DFT results

Formula & Symmetry & Functional & Shear modulus of elasticity [GPa] & Young modulus [GPa] & Poisson's ratio ν & Theoretical density [g/cm3] & Modulus of hydrostatic compression [GPa] & A$_U$ \\
\hline
Zr$_2$CuSi$_2$ & C2/m & r2SCAN & 97.9 & 242 & 0.24 & 6.14 & 153 & 0.23 \\
Bi$_3$GaO$_6$ & P2$_1$/c & r2SCAN & 52.5 & 140 & 0.33 & 9.49 & 140 & 0.29 \\
MgNiPdO$_4$ & Imma & r²SCAN+U & 57.6 & 155 & 0.34 & 5.52 & 165 & 0.77 \\
CeHf7O16 & P1 & r2SCAN & 105 & 270 & 0.29 & 9.92 & 211 & 0.22 \\